First-principles data

Crystal	Symmetry	Functional	Remark	Excess enthalpy over a mechanical mixture of Pm CaGeTe2 and Pm CaSnTe2 [meV/atom]
Ca3Sn2GeTe6	P1	optB88-vdW	-	0.924
SnCa3Ge2Te6	P1, No. 1	HSE06	doubtful: it includes the strain energy of another functional's geometry	2.312